Computed values

1. Nb (space group Im-3m), free-standing 0.7 nm thick (110) film, 3 atomic layers, with 6.4 N atoms/nm² adsorbed in an ordered layer on the top face: r2SCAN (remark: not checked against measurements) E_ads per N atom (vs. ½ N2, negative = exothermic, ZPE excluded) -2.07 eV